Simulation summary

At the hybrid DFT (HSE06) level, V(O)× (next to 4 Nb) in Mn3Nb6O11 [P-3m1, no. 164] (40 atoms per supercell) (remark: not the ground state) shows a calculated widest gap near the Fermi level of 0.550 eV, a calculated gap between filled and empty levels of 0.550 eV, a net spin moment of the cell of 30 μB and a largest spin moment on one atom of 4.398 μB.
According to DD-RSH-CAM, S(O) (next to 2 Ga and 1 Ge) in α-Ga4GeO8 (with 12.5% sulfur) has a calculated widest gap near the Fermi level of 2.104 eV and a calculated gap between filled and empty levels of 2.104 eV.
According to optB88-vdW, Hf(Y) in Sb2ScY [R-3m, no. 166] (1 in every 7 substituted) has a density of states within about 0.4 eV of the Fermi level of 0.208 states/eV per atom.
At the vdW-DF level, a substitutional vanadium impurity at the Sr site in tetragonal strontium titanium trioxide (1 in every 8 substituted) shows a net spin moment of the cell of 3 μB.
At the r²SCAN+SOC level, the (100) AlGe2LaTi surface [I-4m2, no. 119] (8.1 Å thick film) shows a work function of 3.83 eV.
According to DFT (PBEsol), Cu(i)× in AlAsGaSb [P-4m2, no. 115] (32 atoms per supercell) has a calculated gap between filled and empty levels of 0.000 eV.
At the hybrid DFT (HSE06) level, BiCsHIn [P3m1, no. 156] shows a calculated smallest direct gap of 0.424 eV.
According to DFT (PBEsol), Mo substituting for Ta in HfTaAg [P4/nmm] (1 in 8) has a substitution energy of -0.21 eV.
According to PET-OMat-S (machine-learned potential), Cd4AsSe2I [I-4] has a shear modulus (Hill average) of 12.82 GPa, a Young's modulus (Hill average) of 34.42 GPa, an elastic constant C11 of 46.80 GPa, an elastic constant C12 of 31.99 GPa, an elastic constant C13 of 30.58 GPa and an elastic constant C33 of 48.23 GPa.
At the DFT (PBEsol) level, a neutral Sc vacancy (site 1 of 3) in Sc5Au4In [P4/mmm] (40-atom cell) shows a density of states within about 0.4 eV of the Fermi level of 0.822 states/eV per atom.
According to DFT (PBEsol), Eu substituting for La in La2Zr2O7 [Fd-3m] (1 in 8) has a substitution energy of 1.52 eV.
According to r²SCAN+SOC, a neutral Pt vacancy (7-fold site) in Ca3Pt7Al2 [C2/m] (36-atom cell) has a density of states within about 0.4 eV of the Fermi level of 0.420 states/eV per atom.